When the Rb2PtS2(011) surface in #71 (Rb termination above S) is calculated with r2SCAN+rVV10, the scalar surface stress ½ Tr f (positive if tensile) is 0.5 N/m.
We ran DFT (r2SCAN) on the (100) surface of FeOSe in P21/c (ending in Se over Fe) and found that its scalar surface stress ½ Tr f (positive if tensile) is 2.5 N/m.
When the CaY2Te2Se2(001) surface in #10 (a half-occupied layer of Ca termination above Te) is calculated with r2SCAN+rVV10, the scalar surface stress ½ Tr f (positive if tensile) is -0.3 N/m.
We ran r2SCAN+rVV10 on the (0001) surface of SrC18 in P-62m (ending in half a plane of Sr over 6 C) and found that its scalar surface stress ½ Tr f (positive if tensile) is 1.2 N/m.
When the (10-14) surface of YZnPO in R-3m (ending in ZnO over P) is calculated with DFT (r2SCAN), the scalar surface stress ½ Tr f (positive if tensile) is 0.8 N/m.
We ran r2SCAN+rVV10 on the C3H6KO7P(001) surface in #19 (H termination above a half-occupied layer of H, O (out of CO), H, C (out of CO), a half-occupied layer of H and CP) and found that its scalar surface stress ½ Tr f (positive if tensile) is 0.2 N/m.
When the (10-10) surface of Na3Ca3InP4 in P63mc (ending in Ca over 2 Na) is calculated with DFT (r2SCAN), the scalar surface stress ½ Tr f (positive if tensile) is -0.2 N/m.
When the Ca2Pd2Al(001) surface in #15 (a half-occupied layer of Al termination above Ca) is calculated with DFT (r2SCAN), the scalar surface stress ½ Tr f (positive if tensile) is 1.1 N/m.